We ran GGA-PBEsol on Li3Ga2 [R-3m] (r2SCAN structure) and found that its ⟨v_F⟩ is 9.87 ×10⁵ m/s.
When orthorhombic Y₃In₅ [Cmcm] (structure optimized with r2SCAN, axes chosen so that c > a > b) is calculated with LAK, the ⟨v_F⟩ is 5.07 ×10⁵ m/s.
When ZrGa2-type Al₂Ti (structure optimized with r2SCAN, axes chosen so that b > c > a) is calculated with GGA-PBEsol, the ⟨v_F⟩ is 4.45 ×10⁵ m/s.
When hexagonal Hf₅CuPb₃ [P6₃/mcm] (relaxed using the r2SCAN functional) is calculated with r2SCAN with spin–orbit coupling, the ⟨v_F⟩ is 2.98 ×10⁵ m/s.
We ran LAK on monoclinic Ca₂Ir₂Si [C2/c] (structure optimized with r2SCAN, axes chosen so that a > c > b) and found that its ⟨v_F⟩ is 5.06 ×10⁵ m/s.
When monoclinic Y₅Ir₂ [C2/c] (structure optimized with r2SCAN, axes chosen so that a > c > b) is calculated with r2SCAN with spin–orbit coupling, the ⟨v_F⟩ is 1.56 ×10⁵ m/s.
We ran LAK on CsCl-type LaTl [Pm-3m] (r2SCAN structure) and found that its ⟨v_F⟩ is 6.67 ×10⁵ m/s.
When Rh2Al9 [P21/c] (r2SCAN structure, axes a < b < c) is calculated with r²SCAN, the ⟨v_F⟩ is 6.35 ×10⁵ m/s.
When YPdZn [Pnma] (r2SCAN structure, axes b < a < c) is calculated with GGA-PBEsol, the ⟨v_F⟩ is 5.04 ×10⁵ m/s.
When LaRuSi2 [P21/m] (r2SCAN structure, axes b < a < c) is calculated with LAK, the ⟨v_F⟩ is 5.16 ×10⁵ m/s.
We ran GGA-PBEsol on rhombohedral Pd₁₅P₂ [R3̄] (relaxed using the r2SCAN functional) and found that its ⟨v_F⟩ is 3.84 ×10⁵ m/s.
We ran LAK on tetragonal LuCuAs₂ [P4/nmm] (relaxed using the r2SCAN functional) and found that its ⟨v_F⟩ is 12.1 ×10⁵ m/s.
We ran LAK on hexagonal Ta₆Ga₅ [P6₃/mmc] (relaxed using the r2SCAN functional) and found that its ⟨v_F⟩ is 3.94 ×10⁵ m/s.
When cubic Li₂PdAl [F4̄3m] (relaxed using the r2SCAN functional) is calculated with HSE, the ⟨v_F⟩ is 10.9 ×10⁵ m/s.
When cubic ZrP (zirconium monophosphide) [Fm3̄m] (relaxed using the r2SCAN functional) is calculated with HSE, the ⟨v_F⟩ is 9.83 ×10⁵ m/s.
We ran LAK on fluorite-type PtGa₂ (relaxed using the r2SCAN functional) and found that its ⟨v_F⟩ is 12.1 ×10⁵ m/s.